Computed values

Task: estimate the DD-PBE0 on HSE06 geometries result for Be on Ga's site next to O on As's site in zinc-blende GaAs [F-43m] (charge -1, spin 1/2, about Cs symmetry, nucleus: As with 4 Ga at 2.46 Å, 6.21 Å from the atom with the most spin, mean of 2 alike) (remark: this charge is never the stable one; the isotropic part lacks core polarization).
Answer: ⁷⁵As isotropic hyperfine coupling constant a_iso 61.5 MHz and ⁷⁵As anisotropic HFCC (A∥ − A_iso)/2 5.26 MHz